{"formula": "In–Sb bond cleavage in InCl2(H2O)-SbH2 (a cluster model of InSb) by HBr in aqueous solution", "case": "route starting with metal binding of the new group, in 1 M pre-associated etchant with 3 extra explicit solvent waters", "xc": "ωB97M-V/SMD//B3LYP-D4", "remark": "this method missed its lab check; includes the metal's uptake of water; the metal may hold too few waters", "electronic energy of the third transition state (In–Sb bond breaking) with respect to the separated reactants [kJ mol⁻¹]": -35.7}
{"formula": "Nb", "sg": "Im-3m, #229", "case": "migration of the beryllium interstitial", "xc": "optB86b-vdW on r2SCAN geometries", "remark": "not checked against measurements", "formation energy of the highest transition state for Be migration, referenced to bulk Be [eV]": 2.42}